First-principles data

Compound  Case  Method  Remark  Peak cross-section of the O K-edge absorption (1st of 2 peaks) [Mb]  Peak cross-section of the O K-edge absorption (2nd of 2 peaks) [Mb]
amorphous InGaZnO4 with a low mass density of 4.75 g cm⁻³  O atom (neighbours Ga at 1.86 Å (which has 4 O), Zn at 2.00 Å (3 O), Zn at 2.06 Å (4 O), In at 2.32 Å (6 O)), melt-quench model no. 8, without defects, 1 eV smearing, energy calibration from the experimental ZnO peak position  r2SCAN with a full core hole  not checked against measurements; a learned potential made the glass  0.86  1.23